Computed values

Crystal	Space group	System	Functional	Remark	Static ε_r	experimental value
rock-salt AgCl	-	-0.8% uniaxial strain along [111]	DFT (r2SCAN)	-	10.9	unstrained AgCl (rock salt (B1), Fm-3m): static permittivity = 12.3 (at 1 MHz)
ordered Ca3Al0.5Ga1.5As4	P1	-	DFT (r2SCAN)	doubtful	19.7	-
Cs3AgMoWO8	P3m1	-	DFT-PBEsol	-	10.1	-
ordered In0.4Al0.6As0.6P0.4	R3m	-	r2SCAN+D4	-	11.0	-
ordered Sc0.25In0.5Ga0.25N	C2/m	-	DFT (r2SCAN)	-	65.6	-
RbGaBrCl2	P1	-	DFT-PBEsol	-	5.9	-
ordered ScTa0.5Nb0.5O4	P2	-	DFT-PBEsol	-	25.1	-
KAg2InCl6	R-3	-	DFT (r2SCAN)	-	6.1	-
NaAlH4	Cmcm	-	r2SCAN+D3(BJ)-ATM	-	6.1	-
CsI2	C2/m	-	DFT (r2SCAN)	-	11.2	-
SrAuO2	C2/m	-	DFT-PBEsol	-	15.2	-
Sc2PbHfO6	R3	-	DFT-PBEsol	-	26.2	-
BaSr2BPO3	P63mc	-	r2SCAN+D3(BJ)	-	12.0	-
CaCdO2	R-3m	-	DFT-PBEsol	-	16.9	-
Cs2RbMg3H9	R-3m	-	DFT-PBEsol	-	8.4	-
Cs2BaCd2Se4	C2/m	+3.6% uniaxial strain along [100], other dimensions held	DFT-PBEsol	-	11.7	-